Calculated properties

NiAuSn2 (P-3m1), (11-20) surface, 6.3 Å film
functional: GGA-PBE
work function: 4.3 eV

α-silver(II) fluoride (Pbca, No. 61), sheet, 1 layer
functional: r2SCAN+rVV10
work function: 7.4 eV

B1 indium nitride, (001) surface plane, 9.3 Å film
functional: GGA-PBE
work function: 4.1 eV

GeSi2C2Sn (Cm, No. 8), (010) surface plane, 5.1 Å film
functional: GGA-PBEsol
work function: 5.0 eV

Sc3In2N5 (C2/m, No. 12), (100) surface plane, 9.2 Å film
functional: r²SCAN
work function: 5.2 eV

yttrium monochloride (YCl), Se-on-Cl substitution (Se_Cl) in a sheet, 1 in 18
functional: AM05
remark: doubtful
work function: 4.5 eV

TiSnSe4 (C2/m), sheet, 1 layer
functional: PBE+D3(BJ)
work function: 5.7 eV

RuNi7Si4 (C2/m), (100) surface, 5.1 Å film
functional: GGA-PBEsol
work function: 4.4 eV

SnSi2 (I41/amd), (110) surface, 7.0 Å film
functional: LDA
work function: 4.5 eV

WMo2Si6 (C222, No. 21), (001) surface plane, 6.6 Å film
functional: r²SCAN
work function: 4.2 eV

Zr3Al, (111) film, about 8 Å thick, with Tl for the outermost Al
functional: GGA-PBE
work function: 4.1 eV

WMoSi4 (C2/m), (100) surface, 8.1 Å film
functional: GGA-PBEsol
work function: 4.6 eV